We ran DFT (PBEsol) on the band of the O-H stretch of OH bonded to Mo (one mode per cell) at the reacting site after the step O-MoF5* + H2O → O-MoF4(OH)* + HF (earlier: MoF6 binds at O-H and loses F as HF) on hydroxyl-terminated α-Al2O3(0001) (15.3 μ-OH/nm²) (cell covering 1.4 square nanometres) (remark: not checked against measurements; the product may have lower forms; rough, from few k-points) and found that its infrared band strength per cell, summed over the two in-plane axes is 87 km/mol. We ran CCSD(T)//PBE0-D3(BJ) on the gas-phase reaction Si(NHtBu)(NMe2)3 → Si(NH2)(NMe2)3 + Me2C=CH2 (remark: not checked against measurements) and found that its reaction enthalpy ΔHr at T = 298 K is 61.8 kJ mol⁻¹. When a pair made of a silicon substitutional on zirconium and a carbon substitutional on oxygen in monoclinic ZrO2 (P2_1/c) (defect charge +2, O site with CN = 3, C1 point symmetry) is calculated with PBEsol at r²SCAN's lattice, the average distance between the defect C atom and 2 neighboring O atoms is 1.431 Å and the average distance between the defect Si atom and 2 neighboring O atoms is 1.760 Å. When an O atom (bonded to 2 In and 2 Zn; 3.52 Å from the defect) at an O vacancy (charge 0; the missing O was bonded to 3 In and 1 Zn; nearest metals In at 1.8 Å, Zn at 1.8 Å, In at 2.5 Å, In at 3.1 Å and Zn at 3.6 Å) in amorphous 4:2:3 indium-gallium-zinc oxide is calculated with DFT (r2SCAN) (remark: not checked against measurements; a learned potential made the glass; with the core hole its sign may differ), the ΔEB(O 1s, initial state) with respect to the pristine-film O average is 0.14 eV and the O 1s BE shift (initial state only, same atom, defective minus pristine) is -0.08 eV.